DFT results

compound & space group & system & theory & remark & result \\
\hline
CsFeS$_2$ & Imm2, orthorhombic & P dopant on a S site (6-fold site), 1 out of 16 & vdW-DF-C09 & doubtful: it includes the strain energy of another functional's geometry & substitution energy 2.09 eV \\
Li2TaNbO6 & R3 & Mo substituting for Ta, 1 in 4 & PBEsol & - & net spin magnetic moment per cell 0.998 Bohr magnetons \\
ordered Mg$_{0.75}$Zn$_{0.25}$O & C2/m, monoclinic & (010) surface, 7.6-Å-thick slab & SevenNet-l3i5 (machine-learned potential) & - & surface energy per unit area 1.86 J m-2 \\
ordered Na$_{0.5}$Li$_{0.5}$Cl$_{0.5}$Br$_{0.5}$ & R3m, rhombohedral & neutral Li-site vacancy, 28-atom supercell, referenced to the pure elements & PBE & - & formation energy E$_f$ 4.09 eV \\
Si3C2Ge & C2 & (100) surface, 15.2 Å film & r2SCAN & doubtful: it includes the strain energy of another functional's geometry & surface energy per unit area 1.17 J m-2 \\
Al$_2$H$_3$P$_3$O$_9$ & P6$_3$/m, hexagonal & F dopant on an O site (2-fold site), 1 out of 18 & PBE+D3 & - & net spin magnetic moment per cell 1 Bohr magnetons; largest single-site spin moment (m$_{max}$) 0.682 Bohr magnetons \\
ordered W$_{0.5}$Mo$_{0.5}$Sb & P-6m2, hexagonal & (11-20) surface, 7.1-Å-thick slab & PBE & - & DOS within ~0.2 eV of E$_F$ 0.713 states/eV per atom \\
SbPO$_4$ & P2$_1$/m, monoclinic & Ge dopant on a P site, 1 out of 4 & vdW-DF2 & doubtful & net spin magnetic moment per cell 0.333 Bohr magnetons; largest single-site spin moment (m$_{max}$) 0.070 Bohr magnetons \\